Computed values

| compound | symmetry | theory | result |
|---|---|---|---|
| Ca2Rh3PtGe4 | P-4m2 | r²SCAN | Ca-3d N(E<sub>F</sub>) per eV per Ca atom 0.42; Rh-4d N(E<sub>F</sub>) per eV per Rh atom 0.64; Pt-5d N(E<sub>F</sub>) per eV per Pt atom 0.29; Ge-4s N(E<sub>F</sub>) per eV per Ge atom 0.051; Ge-4p N(E<sub>F</sub>) per eV per Ge atom 0.51 |
| Ca<sub>3</sub>RhGa<sub>3</sub> | #12 | r²SCAN | Ca-3d N(E<sub>F</sub>) per eV per Ca atom 0.40; Rh-4d N(E<sub>F</sub>) per eV per Rh atom 0.47; Ga-4s N(E<sub>F</sub>) per eV per Ga atom 0.041; Ga-4p N(E<sub>F</sub>) per eV per Ga atom 0.70 |
| Rb<sub>3</sub>PaNp<sub>2</sub>Se<sub>6</sub> | #12 | r²SCAN+rVV10 | Pa-6d N(E<sub>F</sub>) per eV per Pa atom 0.45; Pa-5f N(E<sub>F</sub>) per eV per Pa atom 2.26; Np-6d N(E<sub>F</sub>) per eV per Np atom 0.59; Np-5f N(E<sub>F</sub>) per eV per Np atom 0.44; Se-4p N(E<sub>F</sub>) per eV per Se atom 0.046 |
| Fe2ZnC | R3m | r²SCAN | Fe-3d N(E<sub>F</sub>) per eV per Fe atom 0.44; Zn-3d N(E<sub>F</sub>) per eV per Zn atom 0.006; C-2p N(E<sub>F</sub>) per eV per C atom 0.081 |